HSE06 run on α-Al2O3 [R-3c], interstitial O next to interstitial O, charge -1, spin 1/2, about C1 symmetry, nucleus: Al with 6 O at 1.84 to 2.04 Å, 1.85 Å from the atom with the most spin (remark: this charge is never the stable one) finished: e²qQ/h of ²⁷Al = -5.58 MHz, EFG asymmetry parameter η = 0.45, net spin within the atom's Voronoi cell = -0.008 electrons, site-projected net spin of s character (PAW sphere) = -0.003 electrons, spin-up minus spin-down p occupation in the atom's PAW sphere = -0.004 electrons, integrated d spin density inside the atomic PAW sphere = -0.001 electrons